## α-cristobalite SiO2(101) with 4.9 Si-H per nm², reaction Si-H* + RuCp2 → Si-Ru(C5H5)* + CpH (RuCp2 = bis(cyclopentadienyl)ruthenium), 1.63 nm² cell, gas at 10 Pa
transition-state theory on optB88-vdW//r²SCAN+rVV10 results
remark: r2SCAN+rVV10 missed its lab check on sticking probabilities
log10 of net reaction events per site per second at 150 °C, disregarding competing reactions: -21.5
log10 of net reaction events per site per second at 250 °C, disregarding competing reactions: -16.4
log10 of net reaction events per site per second at 350 °C, disregarding competing reactions: -13.1
log10 of net reaction events per site per second at 450 °C, disregarding competing reactions: -10.8

## OH/H2O-terminated GaN(0001), with OH on 3/4 and H2O on 1/4 of the topmost Ga atoms, reaction O-H* + Ru(EtCp)2 → O-Ru(EtCp)* + EtCpH (Ru(EtCp)2 = bis(ethylcyclopentadienyl)ruthenium), lateral cell area: 1.05 nm²
HSE06-D3(BJ)//r²SCAN+rVV10 results
remark: not checked against measurements; the polar slab has an unscreened field; the slab has a lower form
reaction energy from the separated reactants to the adsorbed products: 0.93 eV
ΔE_rxn (separated reactants → separated products): 0.77 eV

## clean (111) surface of copper, reaction Ru(tmm)(CO)3 → Ru(tmm)(CO)2* + CO* (Ru(tmm)(CO)3 = tricarbonyl(trimethylenemethane)ruthenium) at a full inhibitor layer of 2,2,6,6-tetramethyl-3,5-heptanedione (enol) (bound by Hthd → C11H19O2* + ½ H2; 1.3 per nm²), less one molecule per cell,, lateral cell area: 1.48 nm²
rev-vdW-DF2//r²SCAN+rVV10 results
remark: not checked against measurements; an unconfirmed saddle; the inhibitors move aside, over an unknown barrier
change in transition-state energy due to the inhibitor (inhibited − uninhibited, most favorable site on each): -0.16 eV

## clean (110) surface of tungsten, MoCl5 adsorbed on a full inhibitor layer of butanethiol (bound by BuSH → C4H9S* + ½ H2; 6.1 per nm²), lateral cell area: 1.48 nm²
transition-state theory on r²SCAN+rVV10 results
remark: not checked against measurements; each molecule is taken to wait as the bound ion; the adsorbed precursor is ionized, so this holds only at about one per cell; with estimated vibrations
Arrhenius E_des for intact molecular desorption at 400 °C: 1.47 eV
log10 of the prefactor of molecular desorption in s⁻¹ at 400 °C: 16.8
log10 of the molecular desorption rate constant in s⁻¹ at 250 °C: 2.6
log10 of the molecular desorption rate constant in s⁻¹ at 400 °C: 5.8
log10 of the molecular desorption rate constant in s⁻¹ at 550 °C: 7.8

## TiN(100) (clean surface), MoCl5 adsorbed on a full inhibitor layer of phenol (bound by phenol → C6H5O* + ½ H2; 5.6 per nm²), lateral cell area: 1.78 nm²
rev-vdW-DF2//r²SCAN+rVV10 results
remark: not checked against measurements; its electronic state is in doubt; the adsorbed precursor is ionized, so this holds only at about one per cell
E_ads of the molecule (negative = bound): -1.05 eV

## amorphous MoO3 with 4.1 OH per nm² (a model of molybdenum's native oxide), reaction [C2H5O]* + HfCl4 → Cl* + [C2H5O]HfCl3 at a full inhibitor layer of ethanol (bound by EtOH + OH* → C2H5O* + H2O; 3.4 per nm²), 1.46 nm² cell
r²SCAN+rVV10 results
remark: not checked against measurements; one patch of a glass that a learned potential made
reaction energy from the separated reactants to the adsorbed products: -0.96 eV
ΔE_rxn (separated reactants → separated products): 0.08 eV

## HfO2(-111) (monoclinic, hydroxylated, terminal OH 2.3/nm², bridging OH 2.3/nm²), reaction O-H* + RuO4 → O-RuO3(OH)*, 1.31 nm² supercell, gas pressure 10 Pa
transition-state theory on optB88-vdW//r²SCAN+rVV10 results
remark: r2SCAN+rVV10 missed its lab check on sticking probabilities; a lower path may exist; other bonds change too; the reference surface relaxed to a lower form; the surface rearranged as it relaxed
log10 of the backward rate constant (s⁻¹) at 250 °C: 6.9

## clean (0001) surface of ruthenium, dimethylbis(methylcyclopentadienyl)hafnium adsorbed, lateral cell area: 1.57 nm²
r²SCAN+rVV10 results
remark: the adsorbed molecule has a nearly broken bond
change in the cell's dipole moment on adsorption (positive if its positive end points outward): 1.24 e Å
Φ(with adsorbate) − Φ(without adsorbate): -1.46 eV
ZPE correction to E_ads: -0.24 eV
harmonic ΔS of adsorption at 250 °C and 1 bar: -227 J/(mol K)

## OH-terminated a-WO3 (4.1 OH/nm²) as a model for tungsten native oxide, reaction O-[C6H11]* + HfCl4 → O-HfCl3* + [C6H11]Cl at a full inhibitor layer of 3-hexyne (bound by hexyne + H* → C6H11*; 2.7 per nm²), 1.46 nm² supercell, gas pressure 10 Pa
transition-state theory on optB88-vdW//r²SCAN+rVV10 results
remark: not checked against measurements; from a constrained structure, not a true saddle; one patch of a glass that a learned potential made; the separated products may be too high; with estimated vibrations
log10 of net reaction events per site per second at 150 °C, disregarding competing reactions: -14.6
log10 of net reaction events per site per second at 250 °C, disregarding competing reactions: -12.0
log10 of net reaction events per site per second at 350 °C, disregarding competing reactions: -10.2

## (NH2 + H)/Si(100)-(2×1) (1 NH2 and 1 H per dimer, all NH2 on the same side of the row), reaction Ru(tmm)(CO)3 → Ru(tmm)(CO)2* + CO (Ru(tmm)(CO)3 = tricarbonyl(trimethylenemethane)ruthenium), lateral cell area: 1.18 nm²
ωB97M-V//r²SCAN+rVV10 results
remark: r2SCAN+rVV10 missed its lab check on barriers
transition-state energy relative to the adsorbed state: 1.66 eV
transition-state energy relative to the separated reactants: 1.13 eV

## a-TiO2 (4.1 OH/nm²), reaction O-H* + Ru(EtCp)(dmpd) → O-Ru(EtCp)* + Hdmpd (Ru(EtCp)(dmpd) = (2,4-dimethylpentadienyl)(ethylcyclopentadienyl)ruthenium), 1.46 nm² supercell, gas pressure 10 Pa
transition-state theory on optB88-vdW//r²SCAN+rVV10 results
remark: r2SCAN+rVV10 missed its lab check on sticking probabilities; a lower path may exist; one patch of a glass that a learned potential made
log10 of the fraction of impinging molecules that react at 250 °C: -0.1

## uncovered cubic TaN(100) in a distorted form, reaction Hf(NMe2)4 → Hf(NMe2)3* + NMe2* (Hf(NMe2)4 = tetrakis(dimethylamido)hafnium) at a full inhibitor layer of ethanol (bound by EtOH → C2H5O* + ½ H2; 7.8 per nm²), 1.54 nm² supercell, gas pressure 10 Pa
transition-state theory on rev-vdW-DF2//r²SCAN+rVV10 results
remark: not checked against measurements; a structure isn't fully relaxed; from a constrained structure, not a true saddle; its electronic state is in doubt; the ideal slab's distortion is peculiar to this cell; the inhibitors move aside, over an unknown barrier; with estimated vibrations
lg(k/s⁻¹) for the reaction starting from the adsorbed state, 250 °C: -38.5

## (0001)-oriented hexagonal La2O3 with a hydroxyl-terminated surface carrying 10.0 OH sites per nm², reaction Ru(tmm)(CO)3 → RuC7H6O3* (in which the surface's O-H bond parts; Ru(tmm)(CO)3 = tricarbonyl(trimethylenemethane)ruthenium) at a full inhibitor layer of aniline (bound by aniline + OH* → C6H6N* + H2O; 3.3 per nm²), 1.20 nm² supercell, gas pressure 10 Pa
transition-state theory on rev-vdW-DF2//r²SCAN+rVV10 results
remark: not checked against measurements; includes a rearrangement of the surface; other bonds change too; the inhibitors move aside, over an unknown barrier; the slab has a lower form; the surface has many forms, and lower ones may exist; with estimated vibrations
log10 of net reaction events per site per second at 150 °C, disregarding competing reactions: -17.1
log10 of net reaction events per site per second at 250 °C, disregarding competing reactions: -14.1
log10 of net reaction events per site per second at 350 °C, disregarding competing reactions: -12.4

## a-Al2O3 (7.2 OH/nm²), reaction O-H* + ZnEt2 → O-ZnEt* + C2H6 (ZnEt2 = diethylzinc) at a full inhibitor layer of aniline (bound by aniline + OH* → C6H6N* + H2O; 4.5 per nm²), less one molecule per cell,, 1.11 nm² supercell, gas pressure 10 Pa
transition-state theory on rev-vdW-DF2//r²SCAN+rVV10 results
remark: not checked against measurements; one patch of a glass that a learned potential made; the slab has a lower form; with estimated vibrations
log10 of the backward rate constant (s⁻¹) at 250 °C: -3.4
log10 of the fraction of impinging molecules that react at 250 °C: -11.3

## amorphous Si3N4 surface with 4.3 F atoms and 4.3 NH groups per nm², reaction N-H* + Ru(PhEt)(Et-chd) → N-Ru(Et-chd)(PhEt·H)* (Ru(PhEt)(Et-chd) = (1-ethyl-1,4-cyclohexadiene)(ethylbenzene)ruthenium), lateral cell area: 1.16 nm²
rev-vdW-DF2//r²SCAN+rVV10 results
remark: not checked against measurements; its edge-sharing tetrahedra may be unusually reactive; one patch of a glass that a learned potential made; the slab has a lower form
reaction energy from the separated reactants to the adsorbed products, with the surface annealed: 0.04 eV

## wurtzite CoO(0001) with 5.7 bridging OH per nm² (a model of cobalt's native oxide), reaction [C4H9S]* + Ru(tmm)(CO)3 → [C4H9S]Ru(tmm)(CO)2* + CO (Ru(tmm)(CO)3 = tricarbonyl(trimethylenemethane)ruthenium) at a full inhibitor layer of butanethiol (bound by BuSH + OH* → C4H9S* + H2O; 5.7 per nm²), less one molecule per cell,, 1.40 nm² cell
r²SCAN+rVV10 results
remark: not checked against measurements; from a constrained structure, not a true saddle
transition-state energy relative to the separated reactants: 3.72 eV
transition-state energy relative to the adsorbed state: 4.22 eV

## clean (110) surface of molybdenum, reaction Ta(NtBu)(NMe2)3 → C10H26N4Ta* + H* (by C-H scission; Ta(NtBu)(NMe2)3 = (tert-butylimido)tris(dimethylamido)tantalum) at a full inhibitor layer of (dimethylamino)trimethylsilane (bound by SiMe3(NMe2) → SiC5H14N* + ½ H2; 2.0 per nm²), 1.54 nm² supercell, gas pressure 10 Pa
transition-state theory on rev-vdW-DF2//r²SCAN+rVV10 results
remark: not checked against measurements; a product has no bond to the surface, and might desorb; assumes that the H is carried off; with estimated vibrations
log10 of net reaction events per site per second at 150 °C, disregarding competing reactions: -14.7
log10 of net reaction events per site per second at 250 °C, disregarding competing reactions: -13.1
log10 of net reaction events per site per second at 350 °C, disregarding competing reactions: -11.9

## clean (111) surface of rhodium, MoOCl4 adsorbed, lateral cell area: 0.99 nm²
r²SCAN+rVV10 results
remark: a lower, reacted state exists; r2SCAN+rVV10's magnetism here may be an artefact
shortest Mo–Rh distance between the molecule and the surface (Mo in the molecule, Rh in the surface): 2.55 Å
shortest Cl–Rh distance between the molecule and the surface (Cl in the molecule, Rh in the surface): 2.40 Å
maximum Mo-Cl bond elongation upon adsorption: 15 %
sum of the Bader net atomic charges over the adsorbed molecule: -0.68 e

## Si0.5Ge0.5(100) surface with each dimer's Si bearing OH and its Ge bearing H, on alternate sides of the dimer row, reaction O-[C3H9Si]* + Hf(NMe2)4 → O-Hf(NMe2)3* + [C3H9Si]NMe2 (Hf(NMe2)4 = tetrakis(dimethylamido)hafnium) at a full inhibitor layer of (dimethylamino)trimethylsilane (bound by SiMe3(NMe2) + H* → SiC3H9* + C2H7N; 3.3 per nm²), less one molecule per cell,, lateral cell area: 1.22 nm²
HSE06-D3(BJ)//r²SCAN+rVV10 results
remark: not checked against measurements; from a constrained structure, not a true saddle; one random arrangement of the alloy
transition-state energy relative to the separated reactants: 1.57 eV
transition-state energy relative to the adsorbed state: 2.42 eV